DFT results

CoAu2CuSn4 (P3m1) by HSE06 => DOS near EF (about ±0.4 eV) 0.346 states/eV per atom